Calculated properties

compound, case, method, remark, result
amorphous O0.6667Hf0.3333, Co substitutional on Hf (CoHf), HSE06, this method missed its lab check; a learned potential made the glass, "standard deviation of the site distribution of vertical levels for the -1 to -2 transition, referenced to the valence band top 0.48 eV; standard deviation of the site distribution of vertical levels for the -2 to -1 transition, referenced to the valence band top 0.44 eV; standard deviation of the site distribution of vertical levels for the -3 to -2 transition, referenced to the valence band top 0.25 eV"
amorphous Al0.5N0.5, Te substitutional on Al (TeAl), HSE06, this method missed its lab check in oxides; a learned potential made the glass, "standard deviation of the site distribution of vertical levels for the +3 to +2 transition, referenced to the valence band top 0.85 eV"
amorphous O0.6La0.2Al0.2, Ag at an interstitial site (Ag_i), HSE06, this method missed its lab check; a learned potential made the glass, "standard deviation of the site distribution of vertical levels for the +3 to +2 transition, referenced to the valence band top 1.38 eV"
amorphous Si0.4N0.4O0.2, Cu substitutional on Si (CuSi), HSE06, this method missed its lab check in oxides; a learned potential made the glass, "standard deviation of the site distribution of vertical levels for the 0 to -1 transition, referenced to the valence band top 0.29 eV"